Calculated properties

PBE0 gives hexagonal cadmium sulphide in P63mc, hexagonal (at a pressure of 3 GPa) a calculated bandgap energy of 2.95 eV. In the lab, CdS (phase not stated) at ambient pressure shows a band gap of 2.43 eV (298 K, direct, bulk value).

hybrid DFT (HSE06) gives triclinic BaCu2SiS3Se in P1, triclinic (constrained to the BaCu2GeS3Se lattice) a calculated bandgap energy of 2.46 eV.

PBEsol+DMFT predicts that cubic Sc2RuIr in Fm-3m, cubic (constrained to the Sc2RuCo lattice) has a calculated bandgap energy of 0.00 eV.

r2SCAN+rVV10 predicts that triclinic HfSnPtSe5S in P1, triclinic has a calculated bandgap energy of 1.10 eV.

DD-r2SCANH gives cubic NaRa2O6I in Fm-3m, cubic a calculated bandgap energy of 5.62 eV.

MN15 predicts that Ta2O5 in Pmmn (+3% uniaxial strain along [010]) has a calculated bandgap energy of 5.47 eV. In experiments on unstrained Ta2O5 (phase not stated), the band gap is 4.0 eV (approximate).

DFT (r2SCAN) gives tetragonal Ga2AlPAs2 in I-4m2, tetragonal (+1.6% equibiaxial strain in (001)) a calculated bandgap energy of 1.54 eV.

hybrid DFT (HSE06) gives monoclinic In3Ga3Sb2P4 in Cm, monoclinic ((001)-plane biaxial strain: +1.6%, cell clamped out of plane) a calculated bandgap energy of 0.62 eV.

hybrid DFT (HSE06) predicts that trigonal Si4CGe3 in P3m1, trigonal has a calculated bandgap energy of 0.00 eV.

evGW0@r2SCAN predicts that Tl3H2F in I4/mmm has a calculated bandgap energy of 1.03 eV.

optB88-vdW predicts that tetragonal TiMoNiAu in P4mm, tetragonal has a calculated bandgap energy of 0.00 eV.

HSE12s predicts that rhombohedral GeBiTe3 in R-3, rhombohedral (constrained to the GeSbTe3 lattice) has a calculated bandgap energy of 0.47 eV.

r2SCAN+rVV10+SOC gives tetragonal Ag5Cu4 in I4/mmm, tetragonal a calculated bandgap energy of 0.00 eV.

DFT (LDA) gives tetragonal MgAg2GeSe4 in I-4, tetragonal (ε = +1.6% along [100], all other strain components zero) a calculated bandgap energy of 0.29 eV.

hybrid DFT (HSE06) gives In2NiCu in P4/mmm a calculated bandgap energy of 0.00 eV.

hybrid DFT (HSE06) predicts that tetragonal Ta3Nb3Ru2 in I4mm, tetragonal has a calculated bandgap energy of 0.00 eV.

DFT (LDA) gives Sb4SSeTe4 in Pm a calculated bandgap energy of 0.22 eV.

HISS gives rhombohedral Ga2AlBAs4 in R3m, rhombohedral a calculated bandgap energy of 1.13 eV.

vdW-DF3-opt1 gives trigonal WMoS3Se in P3m1, trigonal (at a pressure of 4 GPa) a calculated bandgap energy of 0.54 eV.

N12-SX predicts that tetragonal Cs2MoOBr5 in I4mm, tetragonal has a calculated bandgap energy of 2.24 eV.

hybrid DFT (HSE06) gives InCdGaF6 in P312 (+1.2% biaxial strain in the (0001) plane) a calculated bandgap energy of 3.61 eV.

DFT-PBEsol predicts that BaAu3Ga in I4mm (on the lattice of BaAu3Si) has a calculated bandgap energy of 0.00 eV.

hybrid DFT (HSE06) predicts that monoclinic MoGeSi in C2/m, monoclinic has a calculated bandgap energy of 0.00 eV.

HISS gives orthorhombic zinc indate in Cmcm, orthorhombic a calculated bandgap energy of 3.48 eV.

hybrid DFT (HSE06) gives tetragonal MgY2GeN4 in I-42m, tetragonal a calculated bandgap energy of 2.29 eV.

WC gives trigonal SrAl2C2 in P-3m1, trigonal (+1.6% equibiaxial strain in (0001)) a calculated bandgap energy of 0.39 eV.

DFT-PBEsol gives tetragonal Hf3FeRh2 in P4/mmm, tetragonal a calculated bandgap energy of 0.00 eV.

r2SCANh predicts that hexagonal TiClI3 in P63mc, hexagonal (at a pressure of 1.5 GPa) has a calculated bandgap energy of 2.52 eV.

hybrid DFT (HSE06) gives orthorhombic TiIrRhPt in Pmmm, orthorhombic (ε = +3% along [100], all other strain components zero) a calculated bandgap energy of 0.00 eV.

DFT (LDA) gives rhombohedral CaPb2Br6 in R-3m, rhombohedral a calculated bandgap energy of 2.31 eV.

DFT-PBEsol predicts that V2Fe3Al in P4/mmm has a calculated bandgap energy of 0.00 eV.

DFT (LDA) predicts that monoclinic InGaAlSbP4 in Pm, monoclinic has a calculated bandgap energy of 0.00 eV.